{"formula": "Ag₇Cu", "sg": "Fmmm, No. 69", "xc": "r2SCAN+D3(BJ)-ATM", "formation energy per atom [eV/atom]": 0.05}
{"formula": "Rb₂MnGeS₄", "sg": "I-42m, No. 121", "xc": "r2SCAN", "formation energy per atom [eV/atom]": -1.10}
{"formula": "SrZn2Cl2F4", "sg": "Cm", "xc": "AM05", "remark": "doubtful: it includes the strain energy of another functional's geometry", "formation energy per atom [eV/atom]": -2.43}
{"formula": "Zr2SbP", "sg": "P63/mmc", "xc": "PBEsol", "formation energy per atom [eV/atom]": -1.23}
{"formula": "Mo₂SnN", "sg": "R3m, No. 160", "xc": "OFR2", "formation energy per atom [eV/atom]": -0.08}
{"formula": "H₅NI₂", "sg": "Imm2, No. 44", "xc": "rVV10", "formation energy per atom [eV/atom]": -0.43}
{"formula": "BaBe₂As₂", "sg": "I4/mmm, No. 139", "xc": "MACE-MPA-0 (machine-learned potential)", "formation energy per atom [eV/atom]": -0.62}
{"formula": "Cu2FeSiSe4", "sg": "Fmm2", "xc": "OFR2", "remark": "doubtful: it includes the strain energy of another functional's geometry", "formation energy per atom [eV/atom]": -0.29}
{"formula": "Ba₂Cu₂HfSe₄S", "sg": "Cm, No. 8", "xc": "WC", "remark": "doubtful: it includes the strain energy of another functional's geometry", "formation energy per atom [eV/atom]": -1.39}
{"formula": "ordered Mg₀.₅Zn₀.₅O", "sg": "P4/mmm, No. 123", "xc": "r2SCAN+rVV10", "formation energy per atom [eV/atom]": -2.31}
{"formula": "HfPtO4", "sg": "I41md", "xc": "SevenNet-l3i5+D3(BJ) (machine-learned potential)", "formation energy per atom [eV/atom]": -1.96}
{"formula": "HfRu₂Ge", "sg": "P4/mmm, No. 123", "xc": "LDA", "formation energy per atom [eV/atom]": -0.65}